Simulation summary

## β-Si3N4 (0001) slab with 6.0 surface NH2 and 6.0 surface NH per square nanometer, etch step (*N)2(*NH)Si(NH2) + H2O(g) → (*N)(*NH)Si(NH2)(OH) + *NH (H2O breaking the Si-N back bond (to *N)), 1.50 nm^2 surface supercell
HSE06-D3(BJ)//r2SCAN+rVV10 results
remark: r2SCAN+rVV10 missed its lab check on barriers; the saddle may be that of another motion
intrinsic barrier from the adsorbed state: 2.29 eV
ETS relative to the separated reactants: 1.85 eV
activation energy of the reverse reaction: 0.84 eV

## Cl-terminated Si(100)-(2×1), one Cl per dimer atom, etch step (*Si)2(*SiCl)GeCl + HCl(g) → (*Si)2GeCl2 + *SiHCl (HCl breaking the Ge-Si dimer bond; Ge in place of the reacting Si atom), 1.18 nm^2 surface supercell
ωB97M-V//r2SCAN+rVV10 results
remark: r2SCAN+rVV10 missed its lab check on barriers; a lower path may exist
intrinsic barrier from the adsorbed state: 2.27 eV
ETS relative to the separated reactants: 2.09 eV
activation energy of the reverse reaction: 1.87 eV

## methylated amorphous SiO2 (a model of SiOCH), with 2.8 Si-CH3 and 1.4 OH per nm², reaction C3H9Si* + H2 → C3H10Si + H* at a full inhibitor layer of (dimethylamino)trimethylsilane (bound by SiMe3(NMe2) + H* → SiC3H9* + C2H7N; 0.7 per nm²), 1.45 nm² cell
HSE06-D3(BJ)//r2SCAN+rVV10 results
remark: r2SCAN+rVV10 missed its lab check on layers' densities and losses; one patch of a glass that a learned potential made; the slab may have a lower form
transition-state energy relative to the adsorbed state: 2.62 eV
apparent activation energy relative to the separated reactants: 2.57 eV
reaction energy from the separated reactants to the adsorbed products: 0.82 eV
reaction energy to the fully separated products, referenced to the separated reactants: 1.38 eV
desorption energy of the gaseous by-product: 0.56 eV

## hydroxylated monoclinic HfO2(-111) with 2.3 terminal and 2.3 bridging OH/nm², reaction Ru(chd)(CO)3 → Ru(chd)(CO)2* + CO (neutral ligand's displacement; chd = 1,3-cyclohexadiene), periodic surface cell, 1.31 nm²
r2SCAN+rVV10 results
remark: not checked against measurements
forward reaction barrier from the adsorbed state: 1.28 eV
TS energy vs. separated reactants: 0.24 eV
ΔE‡_rev (adsorbed products): 0.29 eV
overall energy barrier including desorption (largest rise from any state to a later one): 1.29 eV

## OH-terminated 4H-SiC(0001) (one OH per surface Si atom), reaction O-H* + Ru(tmm)(CO)3 → O-Ru(CO)3(tmm·H)* (Ru(tmm)(CO)3 = tricarbonyl(trimethylenemethane)ruthenium), simulation cell cross-section 0.98 nm²
r2SCAN+rVV10 results
remark: this method missed its lab check on barriers; on the hexagonally stacked one of this polytype's two terraces
transition-state energy relative to the adsorbed state: 1.95 eV
apparent activation energy relative to the separated reactants: 1.46 eV

## clean TiN(100) surface, reaction Hf(NMe2)4 → C8H23HfN4* + H* (by C-H scission, with the H going to the surface's N; Hf(NMe2)4 = tetrakis(dimethylamido)hafnium), simulation cell cross-section 1.16 nm²
r2SCAN+rVV10 results
remark: this method missed its lab check on barriers; crowded by its periodic images
transition-state energy relative to the adsorbed state: 1.31 eV
apparent activation energy relative to the separated reactants: -1.73 eV

## clean Mo(110) surface, reaction Hf(OiPr)4 → Hf(OiPr)3* + OiPr* (Hf(OiPr)4 = tetraisopropoxohafnium), simulation cell cross-section 1.54 nm²
optB88-vdW//r2SCAN+rVV10 results
remark: r2SCAN+rVV10 missed its lab check on barriers
transition-state energy relative to the adsorbed state: 0.48 eV
apparent activation energy relative to the separated reactants: -2.89 eV

## clean InP(110) surface, reaction CBr4(g) → CBr3* + Br* (dissociative adsorption; CBr3 goes to the P atom and Br to the In atom) at two top atoms that surface each other across a trough (bare In and bare P), periodic surface cell, 1.47 nm²
rev-vdW-DF2//r2SCAN+rVV10 results
remark: r2SCAN+rVV10 missed its lab check on barriers; its electronic state is in doubt
forward reaction barrier from the adsorbed state: 0.71 eV
TS energy vs. separated reactants: 0.05 eV
overall activation energy, largest rise from any state to a later one: 0.71 eV